Simulation summary

GGA-PBEsol run on thortveitite-type Sc2Si2O7, Hf substitutional on Sc, 1 in every 6 substituted (remark: doubtful) finished: total magnetic moment per cell = 0.410 Bohr magnetons, maximum atom-resolved spin moment = 0.094 Bohr magnetons
GGA-PBEsol run on Li2MnO2F in Cc finished: smallest interatomic separation = 1.891 angstrom
GGA-PBEsol run on CoTi in Pm-3m, (110) surface, 12.5 Å film (remark: doubtful) finished: spin polarization ratio near the Fermi energy = 14.70 %, maximum atom-resolved spin moment = 0.528 Bohr magnetons
LDA run on SnOS in P2_13, (001)-oriented surface, 11.5 Å thick film finished: valence band maximum below the vacuum level = 6.44 eV